DFT results

r2SCAN gives a Ga atom (bonded to 4 O; 3.34 Å from the defect) at an O vacancy holding one H (charge -1; as H on metal; the missing O was bonded to 2 Ga and 2 Zn; nearest metals Ga at 1.8 Å, Zn at 2.1 Å, Zn at 2.1 Å, Ga at 2.4 Å and Ga at 3.3 Å) in amorphous Ga-Zn mixed oxide with a molar Ga-to-Zn ratio of 2:1 (remark: not checked against measurements; a learned potential made the glass; metals trap two of the electrons; includes a lasting rearrangement of the glass; without the cell's charged background, about 0.2 eV higher per unit of positive charge; with the core hole its sign may differ) an initial-state Ga 1s core-level binding energy shift relative to the Ga average in the defect-free film of -0.25 eV and an initial-state Ga 1s core-level binding energy shift relative to the same atom in the defect-free structure of -0.20 eV.